First-principles data

Pd2NiSc3 (P4/mmm, tetragonal) | DFT (r2SCAN) | density of states at the Fermi level: 0.59 per eV per atom
Au5MgBa12 (Immm, orthorhombic) | DFT (r2SCAN) | density of states at the Fermi level: 0.82 per eV per atom
Ba4SrAu5 (P4/mmm) | DFT (r2SCAN) | density of states at the Fermi level: 0.78 per eV per atom
Rh2NbTi3 (P4/mmm, tetragonal) | DFT (r2SCAN) | density of states at the Fermi level: 0.71 per eV per atom
Ag2PdSc8 (C2/m, monoclinic) | DFT (r2SCAN) | density of states at the Fermi level: 0.57 per eV per atom
Ga5IrTi (P4/mmm, tetragonal) | DFT (r2SCAN) | density of states at the Fermi level: 0.39 per eV per atom
Ti3BBi (P63/mmc, hexagonal) | DFT (r2SCAN) | density of states at the Fermi level: 0.41 per eV per atom
Ru2Zr3Si4 (C2/m, monoclinic) | DFT (r2SCAN) | density of states at the Fermi level: 0.43 per eV per atom
NbTa (Pm-3m, cubic) | DFT (r2SCAN) | density of states at the Fermi level: 1.33 per eV per atom
CoYP (P63/mmc, hexagonal) | DFT (r2SCAN) | density of states at the Fermi level: 0.49 per eV per atom
Au6La (C2/c, monoclinic) | DFT (r2SCAN) | density of states at the Fermi level: 0.35 per eV per atom
Y4Pd3Ga (Pmm2) | DFT (r2SCAN) | density of states at the Fermi level: 0.64 per eV per atom
GaCuTi (P63/mmc, hexagonal) | DFT (r2SCAN) | density of states at the Fermi level: 0.61 per eV per atom
Al6PtGd2Si4 (R-3m, rhombohedral) | DFT (r2SCAN) | density of states at the Fermi level: 0.23 per eV per atom
K2LiCu2Cl6 (C2/m) | r²SCAN+U+rVV10 | density of states at the Fermi level: 0.37 per eV per atom
Ga2PdTm (Cmcm, orthorhombic) | DFT (r2SCAN) | density of states at the Fermi level: 0.35 per eV per atom
Ni5V3 (Cmmm, orthorhombic) | DFT (r2SCAN) | density of states at the Fermi level: 0.78 per eV per atom
VSnSe4 (C2/m, monoclinic) | r²SCAN+rVV10 | density of states at the Fermi level: 0.57 per eV per atom
InMgSr (Pnma, orthorhombic) | DFT (r2SCAN) | density of states at the Fermi level: 0.70 per eV per atom
CuRh4Nb5 (P4/mmm, tetragonal) | DFT (r2SCAN) | density of states at the Fermi level: 0.85 per eV per atom
Sc3Ir2 (P-3m1) | DFT (r2SCAN) | density of states at the Fermi level: 0.68 per eV per atom
GaPt3La3 (C2/m, monoclinic) | DFT (r2SCAN) | density of states at the Fermi level: 0.68 per eV per atom
Ga3NiCo2Hf3 (P-62m, hexagonal) | DFT (r2SCAN) | density of states at the Fermi level: 0.52 per eV per atom
CuRhNiFe (F-43m, cubic) | DFT (r2SCAN) | density of states at the Fermi level: 0.33 per eV per atom